DFT results

r²SCAN gives the recoil ejection of In from the surface of bare In0.5Ga0.5As(110) (kick 50° from the outward normal at a random open azimuth to the In atom, which has 3 In-As bonds to the surface and lies 0.71 Å below the highest atom, 1.46 nm² cell at 0 K) a mean In–As anchoring bond length, pre-kick of 2.60 Å, a q(In) of the kicked atom (Bader partitioning, before recoil) of 0.72 e and an average net atomic charge (Bader) per As atom bonded to it before the recoil is applied of -0.68 e.